DFT results

regular Si-Si bond with added F near the interface of Si4O5N2 on Si(001), 1.0 Å into the Si from interface 1; HSE06 (remark: one site in one model; the defect moves or rebonds away from this site; not checked against measurements); E_bind w.r.t. interstitial F lying 5.3 Å into the Si (ε_F = E_CBM of Si, positive if exothermic): 1.24 eV